First-principles data

Within r2SCAN+rVV10, the etch step *ZnF + *O + HF(g) + HF(g) → *ZnF-F + *O-H + HF(g), where F is shared with Zn and Zn (HF splitting its H-F bond over ZnF and O, with a second HF as the proton's relay) on fluorinated wurtzite ZnO (10-10) surface carrying 11.9 F atoms per nm² (initial-state d(Zn–O) = 1.88, 1.93, 1.99 Å, d(Zn–F) = 2.05 Å, 1.34 nm² surface cell) (remark: the saddle covers only a later part of the step; the saddle may be that of another motion; the surface is metastable, as it has a lower form; charges from the smooth valence density) is found to have a Bader charge of the reacting Zn atom at the transition state of 1.31 e and a Bader charge of the reacting O atom at the transition state of -1.30 e.